Within r2SCAN, AgPd3Mg2 in Cmmm is found to have a mean imaginary dielectric constant ε₂ due to interband transitions at wavelengths of 800 to 2500 nm of 20.
Within r2SCAN, GaIn3Ba in Cmcm is found to have a mean imaginary dielectric constant ε₂ due to interband transitions at wavelengths of 800 to 2500 nm of 30.
Within r2SCAN, NiMgBN in P4/nmm is found to have a mean imaginary dielectric constant ε₂ due to interband transitions at wavelengths of 800 to 2500 nm of 13.
PdRhNiTi in Pmmm was studied in r2SCAN, where its mean imaginary dielectric constant ε₂ due to interband transitions at wavelengths of 800 to 2500 nm equals 28.
BaCaAu10 in Pmmm was studied in r2SCAN, where its mean imaginary dielectric constant ε₂ due to interband transitions at wavelengths of 800 to 2500 nm equals 20.
Within r2SCAN, PtPd2Ge in P4/mmm is found to have a mean imaginary dielectric constant ε₂ due to interband transitions at wavelengths of 800 to 2500 nm of 29.
Within r2SCAN, Mg2NbRh3 in P-3m1 is found to have a mean imaginary dielectric constant ε₂ due to interband transitions at wavelengths of 800 to 2500 nm of 48.
Within r2SCAN, Zn4Au2Ni in I4/mmm is found to have a mean imaginary dielectric constant ε₂ due to interband transitions at wavelengths of 800 to 2500 nm of 23.
Within r2SCAN, CaPd2Au10 in Fmmm is found to have a mean imaginary dielectric constant ε₂ due to interband transitions at wavelengths of 800 to 2500 nm of 34.
Sc3CBi in Cmcm was studied in r2SCAN, where its mean imaginary dielectric constant ε₂ due to interband transitions at wavelengths of 800 to 2500 nm equals 15.
Within r2SCAN, GaAu9Ag2 in P4/mmm is found to have a mean imaginary dielectric constant ε₂ due to interband transitions at wavelengths of 800 to 2500 nm of 27.
Ga3Ru4Zr in R-3m was studied in r2SCAN, where its mean imaginary dielectric constant ε₂ due to interband transitions at wavelengths of 800 to 2500 nm equals 23.
Ag4Se2F in Cmcm was studied in r2SCAN, where its mean imaginary dielectric constant ε₂ due to interband transitions at wavelengths of 800 to 2500 nm equals 6.8.
Within r2SCAN, MgTa2Ir2 in P4/mbm is found to have a mean imaginary dielectric constant ε₂ due to interband transitions at wavelengths of 800 to 2500 nm of 33.
Within r2SCAN, IrCaGe in P4/nmm is found to have a mean imaginary dielectric constant ε₂ due to interband transitions at wavelengths of 800 to 2500 nm of 11.
Within r2SCAN, AlNi9Nb2 in P4/mmm is found to have a mean imaginary dielectric constant ε₂ due to interband transitions at wavelengths of 800 to 2500 nm of 42.
Rh6ScSb4 in P-6m2 was studied in r2SCAN, where its mean imaginary dielectric constant ε₂ due to interband transitions at wavelengths of 800 to 2500 nm equals 25.
Within r2SCAN, Al4Ga3InCa2 in P-4m2 is found to have a mean imaginary dielectric constant ε₂ due to interband transitions at wavelengths of 800 to 2500 nm of 23.
RhGe (rhodium monogermanide) in Pnma was studied in r2SCAN, where its mean imaginary dielectric constant ε₂ due to interband transitions at wavelengths of 800 to 2500 nm equals 11.
Within r2SCAN, RhZr2Ge in Pmc21 is found to have a mean imaginary dielectric constant ε₂ due to interband transitions at wavelengths of 800 to 2500 nm of 39.
Within r2SCAN, Mg3Pt12Si in P4/mmm is found to have a mean imaginary dielectric constant ε₂ due to interband transitions at wavelengths of 800 to 2500 nm of 39.
Ir5CrTi6 in Cmmm was studied in r2SCAN, where its mean imaginary dielectric constant ε₂ due to interband transitions at wavelengths of 800 to 2500 nm equals 30.
Within r2SCAN+rVV10, PdCs2At6 in Fm-3m is found to have a mean imaginary dielectric constant ε₂ due to interband transitions at wavelengths of 800 to 2500 nm of 11.
Al4Ga4Y3 in Immm was studied in r2SCAN, where its mean imaginary dielectric constant ε₂ due to interband transitions at wavelengths of 800 to 2500 nm equals 46.
Within r2SCAN, GaRuMg2Ba in P4/mmm is found to have a mean imaginary dielectric constant ε₂ due to interband transitions at wavelengths of 800 to 2500 nm of 8.6.
Within r2SCAN, RuN2 in Pnnm is found to have a mean imaginary dielectric constant ε₂ due to interband transitions at wavelengths of 800 to 2500 nm of 32.
Within r2SCAN, Cu2LiP2 in I4/mmm is found to have a mean imaginary dielectric constant ε₂ due to interband transitions at wavelengths of 800 to 2500 nm of 4.2.
Within r2SCAN, Al2Au6Pd in C2/m is found to have a mean imaginary dielectric constant ε₂ due to interband transitions at wavelengths of 800 to 2500 nm of 42.
La4B3C4 in P2/m was studied in r2SCAN, where its mean imaginary dielectric constant ε₂ due to interband transitions at wavelengths of 800 to 2500 nm equals 16.
GaCu3Te4 in R3m was studied in r2SCAN+rVV10, where its mean imaginary dielectric constant ε₂ due to interband transitions at wavelengths of 800 to 2500 nm equals 11.
SnInAu6 in P4/mmm was studied in r2SCAN, where its mean imaginary dielectric constant ε₂ due to interband transitions at wavelengths of 800 to 2500 nm equals 47.
Ga3CuZr2 in Cm was studied in r2SCAN, where its mean imaginary dielectric constant ε₂ due to interband transitions at wavelengths of 800 to 2500 nm equals 30.